| formula | system | theory | remark | net Bader charge of that nitrogen atom [e] |
|---|---|---|---|---|
| one N atom replacing one O atom in amorphous Ga-Zn oxide (Ga:Zn atomic ratio 5:1) | q = 0, N bound to Ga (1.88 Å), Ga (1.91 Å) and Ga (1.93 Å) | DFT-r2SCAN | a learned potential made the glass | -1.17 |